Within SCAN, zinc-blende AlP in F-43m is found to have an electron effective mass of 0.32 m0.

w-AlN (+1% biaxial (10-10) strain at constant perpendicular cell length) was studied in DFT (PBEsol), where its electron effective mass equals 0.29 m0.